Calculated properties

r2SCAN predicts that the (001) surface of Sc6O5N (P4/mmm) has a surface energy per unit area of 1.03 J/m2.